Calculated properties

a-InGaZnO₄ (cooling rate 270 K/ps), Zn atom (neighbours O at 1.88, 1.95 and 2.05 Å; H at 1.75 Å; nearest metal Zn at 2.62 Å; 1.75 Å from the defect) at an O vacancy holding two H (charge 0; as two H on metals; the missing O was bonded to 1 In, 1 Ga and 2 Zn; nearest metals Ga at 1.8 Å, Zn at 2.0 Å, In at 2.2 Å, Zn at 2.3 Å and In at 3.6 Å) / LAK on r²SCAN geometries (remark: such values missed their lab check; a learned potential made the glass) / ⁶⁷Zn quadrupole coupling constant (C_Q) 23.1 MHz / EFG asymmetry parameter η 0.78